Computed values

GGA-PBE gives Sn2ScTaO6 (space group Amm2) a heat of formation of -2.3 eV per atom.
PET-OMat-S (machine-learned potential) predicts that NiGe (space group P213) has a heat of formation of -0.2 eV per atom.
GGA-PBE predicts that Li2TaNbO6 (space group R3, No. 146) (remark: doubtful: it includes the strain energy of another functional's geometry) has a heat of formation of -2.6 eV per atom.
rSCAN predicts that SnMoTe4 (space group P2/m, No. 10) (remark: doubtful: it includes the strain energy of another functional's geometry) has a heat of formation of -0.1 eV per atom.
PBE+U predicts that MnCoCr4O8 (space group F-43m, No. 216) has a heat of formation of -2.2 eV per atom.
SevenNet-l3i5 (machine-learned potential) predicts that Au2AgSn (space group P-6m2, No. 187) has a heat of formation of -0.1 eV per atom.
GGA-PBE gives Si4SSe7 (space group C2, No. 5) a heat of formation of -0.4 eV per atom.
SevenNet-l3i5 (machine-learned potential) predicts that LuGa2AlO6 (space group R3, No. 146) (R3 order with 23% unlike pairs) has a heat of formation of -2.5 eV per atom.
SevenNet-0 (machine-learned potential) gives Sc2InN3 (space group P-3m1, No. 164) a heat of formation of -1.2 eV per atom.
rev-vdW-DF2 gives Hf2VS3Te3 (space group Cm, No. 8) (remark: doubtful) a heat of formation of -1.0 eV per atom.
GGA-PBE predicts that Nb2WMoO8 (space group Cmm2) has a heat of formation of -2.2 eV per atom.
PW91 gives K10N3Br (space group P-6m2, No. 187) a heat of formation of 0.0 eV per atom.
PET-MAD-S 1.6 (machine-learned potential) predicts that In4AlP5 (space group Cm, No. 8) has a heat of formation of -0.4 eV per atom.
PW91 predicts that Hg8S7Se (space group P3m1) (remark: doubtful: it includes the strain energy of another functional's geometry) has a heat of formation of -0.1 eV per atom.
TPSS gives BeZn3O4 (space group I-42m, No. 121) (remark: doubtful: it includes the strain energy of another functional's geometry) a heat of formation of -1.7 eV per atom.
BLYP predicts that TaNbP2 (space group Imm2, No. 44) (remark: doubtful: it includes the strain energy of another functional's geometry) has a heat of formation of -0.8 eV per atom.
GGA-PBEsol gives Ti2NbC2N (space group I4mm, No. 107) a heat of formation of -1.2 eV per atom.
As measured, Re2N (phase not stated) has a formation enthalpy of 1 kcal/mol (298 K). GGA-PBE gives Re2N (space group P63/mmc, No. 194) a heat of formation of 0.0 eV per atom.
r²SCAN predicts that NbTiO4 (space group I-4m2) has a heat of formation of -3.0 eV per atom.
PET-OMAD-S+D3(BJ) (machine-learned potential) predicts that Cd5Se2Te3 (space group I-4m2) has a heat of formation of -0.3 eV per atom.
PET-OMat-S (machine-learned potential) predicts that CdMgHg2STe3 (space group Amm2, No. 38) has a heat of formation of -0.4 eV per atom.
GGA-PBEsol predicts that AgCu2In (space group F-43m, No. 216) has a heat of formation of 0.1 eV per atom.
GGA-PBEsol gives RuCo2NiSi8 (space group C2/m, No. 12) a heat of formation of -0.5 eV per atom.
When NbGe2 (hexagonal, P6222) is measured, the formation enthalpy is -87.1 kJ/mol (298 K, derived from disproportionation temperature and thermodynamic data). GGA-PBE predicts that niobium digermanide (space group Fddd, No. 70) has a heat of formation of -0.3 eV per atom.